We ran TASK on the Mn_Ti defect in K2TiSnO6 (potassium titanium tin oxide) (P4mm) (1 out of 4) (remark: doubtful) and found that its mean density of states in a window of roughly ±0.4 eV centred on E_F is 0.435 states/eV per atom, its degree of spin polarisation around E_F is -80.48 % and its total spin moment m_s of the cell is 5 Bohr magnetons.

We ran r2SCAN+D3(BJ)-ATM on the Sn_Se^0 defect (site 1 of 3) in Cd4SnSe5 (cadmium tin selenide) (C2/m) (30-atom supercell) and found that its mean density of states in a window of roughly ±0.4 eV centred on E_F is 0.161 states/eV per atom.

When the V_C^0 defect (site 1 of 6) in Al4HfZr2C6 (aluminum hafnium zirconium carbide) (R3m) (52-site supercell, all Δμ = 0 relative to the elemental phases) is calculated with r2SCAN (remark: doubtful), the defect formation enthalpy ΔH_f is 0.56 eV.

When a (001) slab of RuGa2 intermetallic (Fddd) (13.0 Å slab) is calculated with mBEEF, the calculated bandgap energy is 0.00 eV. Experiment gives bulk RuGa2 (Fddd) a band gap of 0.42 eV (thermal gap).